Simulation summary

According to mBEEF, KInC2O6 in R-3 has a median optical transition energy E$_{med}$ of 12.03 eV.